L10 NiFe, +3% biaxial strain in the (100) plane, other dimensions held by EAM (force field) → energy relative to the unstrained cell 19.63 meV/atom, mean in-plane stress, positive in tension 8.554 GPa